Computed values

Formula	Space group	Functional	V/N [A^3/atom]
GeSi4C5	I-4	GGA-PBEsol	11